Calculated properties

| Formula | Symmetry | System | Method | Remark | Result |
|---|---|---|---|---|---|
| CsK2Au3Sb2 | R-3m | - | PET-OMat-S (machine-learned potential) | without LO-TO splitting | top zone-centre optical mode 181 cm⁻¹ |
| Hf4Sb2AsP | P-3m1 | - | r2SCAN meta-GGA | - | electronic DOS in a window of about ±0.2 eV centered on the Fermi energy 0.219 states/eV per atom; Hill-averaged shear modulus GH 69.64 GPa; Young's modulus (Voigt–Reuss–Hill average) 176.1 GPa; elastic tensor component C11 182.1 GPa; elastic tensor component C12 82.68 GPa; elastic tensor component C13 97.31 GPa |
| Eu2Co3RuSi4 | C222 | +3% [010] uniaxial strain, lateral dimensions fixed | GGA-PBEsol | - | mean distance to the closest neighbouring atom 2.432 Å; shortest Ru nearest-neighbour distance 2.328 Å; longest Ru bond length in the first coordination shell 2.328 Å |
| ordered Mg0.25Zn0.75Po | P-43m | - | PET-MAD-S 1.6+D3(BJ) (machine-learned potential) | - | softest optical mode frequency at q = 0 (negative if unstable) 41.87 cm⁻¹ |
| InGa2BAs4 | P-4m2 | - | GGA-PBEsol | - | average volume per atom 21.4 Å3/atom |
| Ba3Cu6SiGe2 | C2/m | C2/m-type order, 56% pairs of dissimilar atoms | GGA-PBEsol | - | formation enthalpy -0.27 eV/atom |
| CoTaNbSb3 | I212121 | - | PET-OMat-S (machine-learned potential) | - | average volume per atom 19.8 Å3/atom |
| ordered In0.8Al0.2P0.8Sb0.2 | Imm2 | at 2 GPa | HSE06 hybrid DFT | doubtful | Im(ñ) at 589 nm 0.229 |